[DFT (PBEsol)] 3C-SiC, under uniaxial strain of +2.4% in the [001] direction (remark: doubtful): hole mass (harmonic mean over directions) = 0.496 m_e; vs experiment: unstrained SiC (3C, F-43m): hole mass = 0.45 m_e